DFT results

Calculations on a neutral O vacancy (site 4 of 4) in Gd3AlO6 (space group Cmc21) (40-atom cell) with hybrid DFT (HSE06) yield a computed largest E$_g$ near the Fermi energy of 3.787 eV, a computed energy separation between the highest filled and lowest empty states of 1.411 eV, a net μ$_{spin}$ per cell of 84 Bohr magnetons and a highest spin magnetic moment among all atomic sites of 6.933 Bohr magnetons.
Calculations on CaY$_2$O$_4$ (space group #227) with hybrid DFT (HSE06) yield an incompressibility of 120 GPa.
Calculations on Rh6TiAl (space group Pmm2) with DFT-PBEsol yield a cell volume per atom of 14 Å³ per atom.
With DFT-PBEsol, we obtain for ordered CaAs$_{1.75}$P$_{0.25}$ (space group #8) a cell volume per atom of 22 Å³ per atom.
With SevenNet-0 (machine-learned potential), we obtain for Zr6MnZn5 (space group Immm) a cell volume per atom of 18 Å³ per atom.
With DFT-PBEsol, we obtain for a (11$\bar{2}$0) slab of CdInAsS (space group #160) (10.6 Å thick layer) a γ$_{surf}$ of 0.5 J/m^2.
Calculations on the (11-20) surface of KZn4P3 (space group R-3m) (6.0 Å film) with r2SCAN+rVV10 yield a CBM depth below vacuum of 3.7 eV.
Calculations on substitutional magnesium on the aluminum site (next to 8 Al and 4 Ti) in TiAl$_2$ (space group #141) (substitution level 1/16) with DFT (r2SCAN) yield a substitutional energy of 0.9 eV.